First-principles data

Formula  Theory  Interface energy [J/m²]
NiAl on diamond(110)  r²SCAN  3.90
LaPt<sub>5</sub> contact to 3C-SiC(110)  r²SCAN  0.79
Lu<sub>3</sub>Si<sub>5</sub> contact to InGaP<sub>2</sub>(001)  r²SCAN  0.01
ScIr2 on AlN(10-10)  r²SCAN  1.91
Ni3Sn4 on SiGe(001)  r²SCAN  0.73
ErPt3 on GaN(10-10)  r²SCAN  1.28
PdAs<sub>2</sub> contact to 4H-SiC(000-1)  r²SCAN  1.60
VP4 on Si(001)  r²SCAN  1.08
LaS contact to c-BN(110)  r²SCAN  3.18
Ti<sub>3</sub>Sb contact to 4H-SiC(0001)  r²SCAN  0.97
MoSi<sub>2</sub> contact to AlGaN<sub>2</sub>(10-10)  r²SCAN  2.25
ScSi on Si(110), with segregated F  r²SCAN  -0.59